formula & symmetry & case & functional & remark & result \\
\hline
V2Al3 & C2/m, no. 12 & [001] axis strained uniaxially by -1% & hybrid DFT (HSE06) & - & electronic DOS in a window of about ±0.2 eV centered on the Fermi energy 0.228 states/eV per atom; strain energy 1.004 meV/atom; axial stress under uniaxial loading (tensile positive) -2.129 GPa \\
Cs3KCu3Ag & Pmm2, no. 25 & - & DFT (r2SCAN) & doubtful: two programs disagree under PBEsol & cell length c 11.65 Å \\
CaMg2Pt2 & I4/mmm, no. 139 & - & DFT (PBEsol) & - & V/N 20.2 A^3/atom \\
V3Mo3Sn2 & R32, no. 155 & - & MACE-MPA-0 (machine-learned potential) & - & C44 105.6 GPa; ν (Hill average) 0.297; longitudinal wave velocity of the polycrystalline aggregate 5.676 km s⁻¹; polycrystalline shear wave velocity 3.047 km s⁻¹; Debye temperature from elastic constants 402.0 K \\